Calculated properties

formula & symmetry & method & result \\
\hline
KHPo & Pm & r²SCAN+rVV10 & average QTAIM atomic volume of K 23.8 Å^3; average QTAIM atomic volume of H 8.4 Å^3; average QTAIM atomic volume of Po 56.5 Å^3 \\
K₃GdI₆ & C2 & r²SCAN+rVV10 & average QTAIM atomic volume of K 22.6 Å^3; average QTAIM atomic volume of Gd 18.4 Å^3; average QTAIM atomic volume of I 58.1 Å^3 \\
Cu₃PSe₄ & Pmn2₁ & r²SCAN & average QTAIM atomic volume of Cu 14.9 Å^3; average QTAIM atomic volume of P 16.2 Å^3; average QTAIM atomic volume of Se 25.6 Å^3 \\
Ba₂AgTaO₆ & Fm3̄m & r²SCAN & average QTAIM atomic volume of Ag 12.5 Å^3; average QTAIM atomic volume of Ba 22.0 Å^3; average QTAIM atomic volume of Ta 8.8 Å^3; average QTAIM atomic volume of O 12.8 Å^3 \\
Yb3SbBr3 & Pm-3m & r²SCAN+rVV10 & average QTAIM atomic volume of Yb 17.7 Å^3; average QTAIM atomic volume of Sb 44.2 Å^3; average QTAIM atomic volume of Br 38.4 Å^3 \\
Ti3Pd3Au2 & P4/mmm & r²SCAN & average QTAIM atomic volume of Ti 9.9 Å^3; average QTAIM atomic volume of Pd 19.1 Å^3; average QTAIM atomic volume of Au 20.4 Å^3 \\
CaInAs & P4/nmm & r²SCAN+rVV10 & average QTAIM atomic volume of Ca 14.5 Å^3; average QTAIM atomic volume of In 29.4 Å^3; average QTAIM atomic volume of As 36.5 Å^3 \\
Cs3Na2PuCl9 & P-3m1 & r²SCAN+U & average QTAIM atomic volume of Cs 40.5 Å^3; average QTAIM atomic volume of Na 9.1 Å^3; average QTAIM atomic volume of Pu 17.8 Å^3; average QTAIM atomic volume of Cl 35.7 Å^3 \\
InGa₂ & P6₃/mmc & r²SCAN & average QTAIM atomic volume of In 23.9 Å^3; average QTAIM atomic volume of Ga 19.6 Å^3 \\
C₉H₇BrN₂O & P2₁/c & r²SCAN+rVV10 & average QTAIM atomic volume of C 9.6 Å^3; average QTAIM atomic volume of H 6.2 Å^3; average QTAIM atomic volume of O 16.5 Å^3; average QTAIM atomic volume of N 15.9 Å^3; average QTAIM atomic volume of Br 37.9 Å^3 \\
ThMgHg & P6̄2m & r²SCAN & average QTAIM atomic volume of Th 27.7 Å^3; average QTAIM atomic volume of Mg 8.3 Å^3; average QTAIM atomic volume of Hg 41.2 Å^3 \\
Na₂CdPdF₆ & P2₁/c & r²SCAN & average QTAIM atomic volume of Na 8.5 Å^3; average QTAIM atomic volume of Cd 15.0 Å^3; average QTAIM atomic volume of Pd 19.0 Å^3; average QTAIM atomic volume of F 15.4 Å^3 \\